Formula	Space group	System	Method	Volume [Å³ per atom]
Rb2Zn2AsP	P-6m2	1 + 1 superlattice	DFT-PBEsol	26.6